First-principles data

Q: What does rev-vdW-DF2 give for the reaction CH3N(CH2)CH2CH2N(CH3)CH3* → CH3N(CH)CH2CH2N(CH3)CH3* + H* on Al/Co-terminated CoAl(110)?
A: The C-H separation at the saddle point for the dissociating bond is 1.64 Å, the rigid-slab imaginary frequency at the first-order saddle point, given as a positive number is 750 cm⁻¹, the transition-state net Bader charge of the adsorbate is -0.65 e and the zero-point energy correction to the forward activation energy is -0.12 eV.

Q: What does r2SCAN+rVV10 give for the etch step *Ga + *OH + HCl(g) + H2O(g) → *Ga-Cl + H2O(g) + H2O(g) (HCl turning OH into H2O, with H2O as the proton's relay) on GaN(10-10), with one OH on each top Ga and one H on each top N (0.99 nm² cell) (remark: so low a frequency is only rough)?
A: The TS imaginary frequency (lower bound) is 86 cm⁻¹.

Q: What does optB88-vdW//rev-vdW-DF2 give for the bond-breaking step that turns adsorbed CCNH2 into adsorbed CCNH plus hydrogen adatom on Ni/Si-terminated NiSi(111) (remark: the same calculation in rev-vdW-DF2 missed its lab check)?
A: The forward barrier Ea,fwd, referenced to the adsorbed reactant is 1.07 eV.

Q: What does r2SCAN+rVV10 give for Mg/O co-substituted B1-Al0.75Sc0.25N (Mg on 2.08% of cation sites, O on 2.08% of anion sites) (zero stress, one Al35Sc12MgN47O special quasirandom structure (SQS))?
A: The effective coordination of N atoms is 5.8, the mean bond distance of N to its bonded neighbours is 2.075 Å, the effective coordination of O atoms is 5.8 and the mean bond distance of O to its bonded neighbours is 2.146 Å.

Q: What does HSE06 on r2SCAN geometries give for a Ga atom (bonded to 4 O; 3.37 Å from the defect) at interstitial H (charge +1; as a hydroxyl; nearest metals Ga at 2.5 Å, Zn at 2.6 Å, Zn at 2.6 Å, Ga at 2.7 Å and In at 2.7 Å) in a-InGaZnO (In:Ga:Zn = 1:1:2) (remark: such values missed their lab check; a learned potential made the glass)?
A: The ⁷¹Ga quadrupolar coupling constant C_Q is 7.9 MHz.

Q: What does r2SCAN meta-GGA give for a Ga atom (bonded to 5 O at 1.87 to 1.98 Å) in a-InGaZnO (In:Ga:Zn = 2:2:1) (sample 2, generated by quenching, no defect introduced) (remark: such values missed their lab check; a learned potential made the glass)?
A: The ⁷¹Ga quadrupolar coupling constant C_Q is -5.5 MHz and the asymmetry parameter of the nuclear quadrupole interaction is 0.75.

Task: estimate the transition-state theory on HSE06-D3(BJ)//r2SCAN+rVV10 result for the reaction O-H* + Ti(NMe2)4 → O-Ti(NMe2)3* + HNMe2 (Ti(NMe2)4 = tetrakis(dimethylamido)titanium) on amorphous HfO2 with 6.7 OH per 100 Å² of surface (1.19 nm² periodic slab, gas held at 10 Pa) (remark: r2SCAN+rVV10 missed its lab check on sticking probabilities; includes a rearrangement of the surface; one patch of a glass that a learned potential made; other bonds change too).
Answer: Arrhenius activation energy Ea with the adsorbed state as initial state, T = 250 °C 0.08 eV and log10 of the surface reaction rate constant relative to the adsorbed state, k in s⁻¹, T = 250 °C 11.8

Q: What does PBE0-D3(BJ) give for gaseous TaF5(NMe3)?
A: The dipole moment μ is 5.30 D, the ε_HOMO is -9.22 eV, the computed ΔE_HOMO-LUMO is 7.66 eV, the zero point energy is 356.1 kJ mol⁻¹, the standard molar entropy S°_m(298 K) is 482 J/(mol K) and the ω of the strongest IR band (harmonic) is 635 cm⁻¹.

Task: estimate the HSE06 + Boltzmann transport with a constant mean free path result for LuAu4 (No. 87) (geometry optimized at the r²SCAN level) (remark: the same calculation in r2SCAN missed its lab check).
Answer: ordinary low-field Hall coefficient RH for B ∥ a at 295 K (negative for electrons) 3.55 ×10⁻¹⁰ m³/C, ordinary weak-field Hall coefficient at 295 K with the field along the c axis (negative for electron-like carriers) -0.434 ×10⁻¹⁰ m³/C and directionally averaged low-field Hall coefficient R0 at T = 295 K 2.22 ×10⁻¹⁰ m³/C

Q: What does PBE0-D3(BJ)//ωB97X-D3(BJ) give for the gas-phase dissociative electron attachment e⁻ + ZnMeI → ZnI + CH3⁻ (remark: not checked against measurements)?
A: The thermochemical threshold at 0 K is 3.03 eV.

Q: What does CCSD(T)//ωB97X-D3(BJ) give for the gas-phase dissociative ionization e⁻ + Mg(OH)(OMe) → Mg(OMe)⁺ + OH + 2 e⁻ (remark: not checked against measurements)?
A: The thermochemical threshold at 0 K is 12.04 eV.

Task: estimate the RPBE//r2SCAN+rVV10 result for the reaction O(surface) + 2 HCl(g) → 2 Cl(surface) + H2O(g) on surface obtained from bare rutile SnO2(110) by removing 0.8 O per nm² and incorporating 2 Cl for every O lost (cell area 1.29 nm²) (remark: not checked against measurements; sensitive to the slab's thickness).
Answer: mean differential reaction energy over the range from zero to this coverage -1.35 eV

Q: What does rev-vdW-DF2 with HSE06 band edges give for titanium-site zinc in rutile titanium dioxide (No. 136) (chemical potentials referenced to the elemental phases) (remark: not checked against measurements)?
A: The defect formation energy E^f for a mid-gap Fermi level is 6.04 eV and the q minimizing the formation energy E_f(q) at EF = Eg/2 above the VBM is -2 e.

Q: What does r2SCAN-D4//ωB97X-D3(BJ) give for the gas-phase dissociative ionization e⁻ + Zn(NEtMe) → Zn⁺ + NEtMe + 2 e⁻ (remark: not checked against measurements)?
A: The thermochemical threshold at 0 K is 9.88 eV.

Task: estimate the transition-state theory on r2SCAN-D4//ωB97M-V result for the gas-phase reaction GeH3Br → GeH2 + HBr (remark: not checked against measurements; the saddle lies below the separated products).
Answer: log10 of the high-pressure-limit rate constant in s⁻¹ at 200 °C -8.9, log10 of the high-pressure-limit rate constant in s⁻¹ at 300 °C -4.4 and log10 of the high-pressure-limit rate constant in s⁻¹ at 400 °C -1.2

Q: What does DD-PBE0 on HSE06 geometries give for interstitial H in h-BN (P63/mmc) (at the measured lattice, charge 0, spin 1/2, about C3v symmetry, nucleus: B with 3 N at 1.44 to 1.45 Å, 2.94 Å from the atom with the most spin, mean of 6 alike) (remark: this charge is never the stable one)?
A: The a_iso(¹¹B) is -4.04 MHz, the axial part b of the boron-11 hyperfine tensor (where A∥ = a + 2b) is 0.69 MHz, the ¹¹B quadrupolar coupling constant CQ is 3.69 MHz and the Voronoi atomic spin population ρ is 0.005 electrons.

Task: estimate the HSE06+rVV10 on r2SCAN+rVV10 geometries result for isolated Cu atom on defective free-standing ML 1H-MoS2 (one V_S, upper S sublayer) (remark: the same calculation in r2SCAN+rVV10 missed its lab check).
Answer: binding energy at the most stable site, relative to the free atom (positive = bound) 3.10 eV, transition-state energy for penetration relative to the free atom 2.01 eV, relative energy of the deepest site (zero: adatom on pristine sheet) -1.73 eV and transition-state energy of through-layer migration, adatom on the pristine layer as reference 3.38 eV

Q: What does B2GP-PLYP-D3(BJ)//ωB97X-D3(BJ) give for Cl⁻ formation from gaseous BCl(OH) by electron-induced ion-pair dissociation, leaving B(OH)⁺ (remark: not checked against measurements)?
A: The thermochemical threshold at 0 K is 9.18 eV.

Q: What does HSE06 hybrid DFT give for interstitial F in a stack of monoclinic HfO2(010) between TiN(001) electrodes with 3.7 more O per nm² (10.7 Å from the electrode's outer plane at interface 1, in the monoclinic HfO2, 9.4×10¹³ per cm²) (remark: one site in one model)?
A: The defect charge q for the Fermi level at that of the electrode is -1 e, the defect-to-electrode electron transfer (Bader charge analysis) is -0.44, the nearest-neighbour distance of the F atom (F–Hf) is 2.16 Å and the Bader charge of the F atom is -0.82 e.

Task: estimate the rev-vdW-DF2 result for Al(CH3CH(CH2)CH3)Br2 adsorbed on Al-terminated Al3Ta(110).
Answer: ZPE change on adsorption -0.01 eV, net Bader charge of the adsorbate -0.92 e, ΔΦ_ads at an area of 1.4 nm² per adsorbate 0.27 eV and largest harmonic frequency of the adsorbed species 2989 cm⁻¹

Task: estimate the transition-state theory on HSE06-D3(BJ)//r2SCAN+rVV10 result for H2 adsorbed on a full inhibitor layer of HCOOH (bound by HCOOH + OH* → CHO2* + H2O; 4.5 per nm²) on amorphous Al2O3 with 7.2 OH per 100 Å² of surface (supercell area of 1.11 nm²) (remark: r2SCAN+rVV10 missed its lab check on layers' densities and losses; one patch of a glass that a learned potential made; the slab has a lower form).
Answer: log10 of the first-order rate constant for molecular desorption in s⁻¹ at 150 °C 12.9, log10 of the first-order rate constant for molecular desorption in s⁻¹ at 250 °C 12.9, log10 of the first-order rate constant for molecular desorption in s⁻¹ at 350 °C 12.9 and log10 of the first-order rate constant for molecular desorption in s⁻¹ at 450 °C 12.9

Task: estimate the HSE06 (partly with r2SCAN force constants) + T-matrix and Boltzmann transport result for Se on Ge's site in zinc-blende GeSi (F-43m) (ordered model, charge +2, no free-carrier scattering, 1e20 defects/cm³) (remark: the same calculation in r2SCAN missed its lab check on dopants that give free carriers; from a small supercell, whose images affect the defect strongly; the real, disordered material conducts heat much less well).
Answer: average phonon-defect relaxation rate 1/τ at 0.5 THz, force-constant change only 0.0038 ns⁻¹, average phonon-defect relaxation rate 1/τ at 1 THz, force-constant change only 0.062 ns⁻¹, average phonon-defect relaxation rate 1/τ at 1.5 THz, force-constant change only 0.33 ns⁻¹, average phonon-defect relaxation rate 1/τ at 2 THz, force-constant change only 1.2 ns⁻¹, average phonon-defect relaxation rate 1/τ at 3 THz, force-constant change only 15 ns⁻¹ and average phonon-defect relaxation rate 1/τ at 4 THz, force-constant change only 12 ns⁻¹

Q: What does LAK + Landauer transport give for fcc-Ir(001)/O/fcc-Ir(001) with an interfacial O areal density of 6.8 nm⁻² (bottom-to-top order, close-packed directions parallel) (remark: the same calculation in r2SCAN missed its lab check on sharp joins of pure metals; an idealized interface)?
A: The specific resistance is 0.423 fΩ m², the mean electron reflection probability is 45.6 % and the ballistic Landauer conductance per unit area is 1.078 ×10¹⁵ S/m².

Task: estimate the r2SCAN meta-GGA result for germanium-site titanium in tetragonal germania (ground-state configuration in each charge state) (remark: one charge would lose its carrier to a band; not checked against measurements).
Answer: acceptor ionization energy (0/-1) 2.95 eV, rate of change with pressure of ET − EV for the (0/-1) level 18 meV/GPa and shift per unit pressure of the (0/-1) trap depth measured from the conduction band edge, EC − ET 34 meV/GPa

Task: estimate the ωB97M-V//ωB97X-D3(BJ) result for the OH⁻ + V(OH)3 fragmentation channel in DEA to gaseous V(OH)4 (remark: not checked against measurements).
Answer: thermochemical threshold at 0 K 2.06 eV

Task: estimate the r2SCAN meta-GGA result for an O atom (neighbours Ga at 1.83 Å (which has 4 O), Zn at 2.04 Å (4 O), In at 2.20 Å (6 O); 3.07 Å from the defect) at an O vacancy (charge +1; the missing O was bonded to 1 Ga and 2 Zn; nearest metals Ga at 1.8 Å, Zn at 2.0 Å, Zn at 2.3 Å, Ga at 3.2 Å and Ga at 3.5 Å) in amorphous In-Ga-Zn oxide (In:Ga:Zn = 1:4:1) (remark: not checked against measurements; a learned potential made the glass; this form is never the stable one in HSE06).
Answer: contact hyperfine parameter for O-17 -27.1 MHz, principal ¹⁷O hyperfine coupling constant of smallest magnitude -20.7 MHz, ¹⁷O hyperfine tensor eigenvalue of second-largest magnitude -20.9 MHz and principal ¹⁷O hyperfine coupling constant of largest magnitude -39.9 MHz

Q: What does DFT (PBEsol) give for the Σ5 (210)[001] symmetric tilt grain boundary in fluorite NiSi2 (remark: not checked against measurements; a lower structure may exist; the cut leaves faces that lie above the crystal's plain ones)?
A: The ideal work of separation is 2.41 J m⁻².

Task: estimate the transition-state theory on rev-vdW-DF2//r2SCAN+rVV10 result for the reaction Mo(C6H6)2 → C12H11Mo* + H* (by C-H scission) on pristine Ru(0001) (1.01 nm² periodic slab, gas held at 10 Pa) (remark: this method missed its lab check on sticking probabilities; crowded by its periodic images; the adsorbed molecule has a nearly broken bond).
Answer: Arrhenius activation energy Ea with the adsorbed state as initial state, T = 250 °C 1.00 eV and log10 of the surface reaction rate constant relative to the adsorbed state, k in s⁻¹, T = 250 °C 4.4

Q: What does rev-vdW-DF2 give for ZrI4 adsorbed on Si-terminated ZrSi2(021) (axes c < a < b) (remark: some starts fell apart, so it may be short-lived)?
A: The shortest Zr–Si bond length between adsorbate and surface is 2.73 Å, the shortest Zr-Zr bond length at the adsorbate/surface interface is 3.39 Å, the shortest I–Si bond length between adsorbate and surface is 2.68 Å, the shortest I–Zr bond length between adsorbate and surface is 3.08 Å and the r_max(Zr–I), adsorbate-internal bonds is 3.13 Å.

Q: What does r2SCAN+rVV10 give for wurtzite AlN with Sr on 12.5% of the cation sites and Ge on 12.5% of the cation sites (stress-free, one quasi-random Al36Sr6Ge6N48 cell)?
A: The cell volume per cation is 23.00 Å3, the lattice constant ratio (c/a) is 1.604 and the average internal parameter u is 0.3815.

Task: estimate the r2SCAN meta-GGA result for an In atom (bonded to 6 O; 3.39 Å from the defect) at an O vacancy holding two H (charge +2; as one H on metal and a hydroxyl; the missing O was bonded to 1 In, 1 Ga and 2 Zn; nearest metals Ga at 1.9 Å, Zn at 2.1 Å, Zn at 2.5 Å, In at 2.6 Å and Ga at 3.5 Å) in amorphous InGaZnO4 (cooled at 3 K/ps) (remark: such values missed their lab check, which had only other elements; a learned potential made the glass; includes a lasting rearrangement of the glass).
Answer: C_Q(¹¹⁵In) 244 MHz and asymmetry parameter of the nuclear quadrupole interaction 0.40

Q: What does harmonic transition-state theory on r2SCAN+rVV10//rev-vdW-DF2 give for the reaction WOCl3* → WCl3* + O* on W(110) (remark: the same calculation in rev-vdW-DF2 missed its lab check on barriers; the saddle has no imaginary mode on a rigid slab; further bonds break past the saddle)?
A: The 200 °C forward rate constant, log10(k/s⁻¹) is 6.9, the 300 °C forward rate constant, log10(k/s⁻¹) is 7.9, the 400 °C forward rate constant, log10(k/s⁻¹) is 8.6 and the log10 of the site-normalized backward rate constant in s⁻¹ at unit coverages, 300 °C is 3.8.